Computed values

Calculations on CeVBr6 (space group C2/m) with r2SCAN+U+rVV10 yield an atomic volume of 30.6 A^3/atom.
With r2SCAN+U, we obtain for Y2MgMnO6 (space group C2/m) an atomic volume of 10.9 A^3/atom.
With r2SCAN meta-GGA, we obtain for PbBi2O6 (space group P4_2/mnm) an atomic volume of 14.9 A^3/atom.
With r2SCAN meta-GGA, we obtain for TiMo2CoP4 (space group P-3m1) an atomic volume of 13.9 A^3/atom.
With r2SCAN meta-GGA, we obtain for Y12Ni5Zn (space group Immm) an atomic volume of 24.4 A^3/atom.
With r2SCAN meta-GGA, we obtain for TiV2B2 (space group P4/mbm) an atomic volume of 10.3 A^3/atom.
Calculations on Sc3MgRh4 (space group R-3m) with r2SCAN meta-GGA yield an atomic volume of 16.1 A^3/atom.
Calculations on NiIrSn2 (space group P-3m1) with r2SCAN meta-GGA yield an atomic volume of 18.3 A^3/atom.